With HSE06@PBE, we obtain for MoSeTe (P-6m2) a computed direct gap E_g,dir of 1.165 eV.